Computed values

Q: What does SG4 give for a neutral Ca interstitial in CaPd2Ga3 (space group P6/mmm) (36-atom cell, from the pure elements) (remark: doubtful: it includes the strain energy of another functional's geometry)?
A: The formation energy E_f is 1.34 eV.

Task: estimate the GGA-PBEsol result for an alpha″-Fe8N(101) slab (thickness t = 8.3 Å).
Answer: magnetic moment per atom 2.08 Bohr magnetons per atom